Computed values

At the HSE level, La2MoWN6 (R3) shows a calculated lowest direct bandgap of 2.281 eV and a median of the optical transition energies of 4.692 eV.
At the r²SCAN level, a sheet of Sb4S3Se3 shows an electron effective mass of 0.24 mₑ.
At the HSE06+D3(BJ) level, As8S9 (R-3m) shows a calculated VBM–CBM gap of 0.44 eV.
At the mBJ level, In2BeSiN4 (I-42m) (remark: doubtful) shows a directionally averaged hole effective mass (harmonic mean) of 0.573 mₑ.